Calculated properties

crystal  case  theory  remark  Bader charge of the La atom [e]  total Bader charge of the ligands [e]  outward displacement of the La atom [Å]  length of the La atom's shortest bond to the surface [Å]  number of the La atom's remaining bonds to the surface
LaCl3(10-10)  top La atom (originally bonded to 8 Cl) carrying 3 I (the surface has 3 Cl fewer), 1.96 nm² cell  r2SCAN+rVV10  a state may be metastable  2.03  -1.83  0.10  2.89  5